DFT results

With PBEsol+U+V (U and V by linear response), we obtain for Cs$_2$NiPdF$_6$ (cesium nickel palladium fluoride) (P4/mmm, #123) (element: Pd) a maximum local magnetic moment (PBEsol+U+V) of 1.73 μB.
Calculations on Ac$_2$NiPdO$_6$ (actinium nickel palladium oxide) (R-3, #148) (element: Ni) with PBEsol+U+V (U and V by linear response) yield a maximum local magnetic moment (PBEsol+U+V) of 1.68 μB.
Calculations on Li2CoSiO4 (P1) (element: Co) with PBEsol+U+V (U and V by linear response) yield a maximum local magnetic moment (PBEsol+U+V) of 2.51 μB.
With PBEsol+U+V (U and V by linear response), we obtain for La$_4$Cu$_3$MoO$_{12}$ (lanthanum copper molybdenum oxide) (R3m, #160) (element: Cu) a maximum local magnetic moment (PBEsol+U+V) of 0.65 μB.
With PBEsol+U+V (U and V by linear response), we obtain for TiVF$_6$ (titanium vanadium fluoride) (P312, #149) (element: V) a maximum local magnetic moment (PBEsol+U+V) of 2.24 μB.
With PBEsol+U+V (U and V by linear response), we obtain for W$_2$MoO$_6$ (tungsten molybdenum oxide) (P4$_2$/mnm, #136) (element: W) a maximum local magnetic moment (PBEsol+U+V) of 1.72 μB.
With PBEsol+U+V (U and V by linear response), we obtain for Tl2CoPdCl6 (P4/mmm) (element: Pd) a maximum local magnetic moment (PBEsol+U+V) of 2.64 μB.
With PBEsol+U+V (U and V by linear response), we obtain for LiSrCrF6 (P-31c) (element: Cr) a maximum local magnetic moment (PBEsol+U+V) of 2.39 μB.
Calculations on Ba$_2$La$_2$Cu$_2$ZnSiO$_{10}$ (Fmm2, #42) (element: Cu) with PBEsol+U+V (U and V by linear response) yield a maximum local magnetic moment (PBEsol+U+V) of 0.65 μB.
Calculations on CuFeO(AsO$_4$) (C2/c, #15) (element: Fe) with PBEsol+U+V (U and V by linear response) yield a maximum local magnetic moment (PBEsol+U+V) of 3.95 μB.
With PBEsol+U+V (U and V by linear response), we obtain for perovskite YTiO3 (Pnma) (element: Ti) a maximum local magnetic moment (PBEsol+U+V) of 0.70 μB.
With PBEsol+U+V (U and V by linear response), we obtain for Ca$_2$FeF$_6$ (calcium iron fluoride) (P-3m1, #164) a maximum local magnetic moment (PBEsol+U+V) of 3.53 μB.
With PBEsol+U+V (U and V by linear response), we obtain for CoMoO(PO4) (C2/c) (element: Mo) a maximum local magnetic moment (PBEsol+U+V) of 2.61 μB.
Calculations on GaCrV2O6 (R3) (element: V) with PBEsol+U+V (U and V by linear response) yield a maximum local magnetic moment (PBEsol+U+V) of 2.44 μB.
Calculations on Li2AlCrO4 (P2/m) with PBEsol+U+V (U and V by linear response) yield a maximum local magnetic moment (PBEsol+U+V) of 2.46 μB.
With PBEsol+U+V (U and V by linear response), we obtain for Fe2(SO4)2(OH)·H2O (P1) (element: Fe) a maximum local magnetic moment (PBEsol+U+V) of 3.84 μB.
Calculations on CsTiVF$_6$ (cesium titanium vanadium fluoride) (Imma, #74) (element: V) with PBEsol+U+V (U and V by linear response) yield a maximum local magnetic moment (PBEsol+U+V) of 2.23 μB.
With PBEsol+U+V (U and V by linear response), we obtain for tetragonal CsAuCl$_3$ perovskite (element: Au) a maximum local magnetic moment (PBEsol+U+V) of 0.00 μB.
With PBEsol+U+V (U and V by linear response), we obtain for CsMnBr$_3$ (cesium manganese bromide) (Pm-3m, #221) (element: Mn) a maximum local magnetic moment (PBEsol+U+V) of 4.56 μB.
Calculations on K$_2$V$_3$SbO$_{10}$ (Pna2$_1$, #33) (element: V) with PBEsol+U+V (U and V by linear response) yield a maximum local magnetic moment (PBEsol+U+V) of 1.52 μB.
With PBEsol+U+V (U and V by linear response), we obtain for He2FeSiF6 (I4/mmm, no. 139) a maximum local magnetic moment (PBEsol+U+V) of 3.46 μB.
With PBEsol+U+V (U and V by linear response), we obtain for Rb$_2$CoFeO$_4$ (rubidium cobalt iron oxide) (Pc, #7) (element: Co) a maximum local magnetic moment (PBEsol+U+V) of 3.57 μB.
With PBEsol+U+V (U and V by linear response), we obtain for Co$_3$As$_2$O$_6$ (I-43m, #217) (element: Co) a maximum local magnetic moment (PBEsol+U+V) of 2.50 μB.
With PBEsol+U+V (U and V by linear response), we obtain for CaMgMnN$_2$ (calcium magnesium manganese nitride) (P-3m1, #164) (element: Mn) a maximum local magnetic moment (PBEsol+U+V) of 3.83 μB.